First-principles data

crystal	symmetry	case	theory	remark	result
Fe₆PtNi	I4/mmm, no. 139	-	AM05	-	density of states within about 0.4 eV of the Fermi energy 1.301 states/eV per atom; spin polarization around the Fermi energy -26.87 %; largest local magnetic moment (spin contribution) 2.492 μB
WTe₃Se₈	R3̄m, no. 166	-	r2SCAN+rVV10	doubtful: the average over energy may be far from the value at the Fermi level itself, and can even change the other way	density of states within about 0.4 eV of the Fermi energy 0.353 states/eV per atom
Au₆In₅	C2/m, no. 12	under uniaxial strain of -4.5% in the [100] direction, other dimensions fixed	TM	doubtful: it relaxed to a cell whose proportions differ from the given one's by over 8%	density of states within about 0.4 eV of the Fermi energy 0.306 states/eV per atom; strain energy per atom 24.74 meV atom⁻¹; uniaxial normal stress (compression negative) -9.539 GPa
Ni₂GeS₄	Fd3̄m, no. 227	biaxially strained by +3% in the (001) plane	HSE06 hybrid DFT	doubtful: the cells may differ in a second way, such as a distortion that only some of them made, so their differences needn't come from the stated change	density of states within about 0.4 eV of the Fermi energy 0.390 states/eV per atom; strain energy per atom -24.02 meV atom⁻¹; mean in-plane stress σ∥ (positive = tensile) -2.484 GPa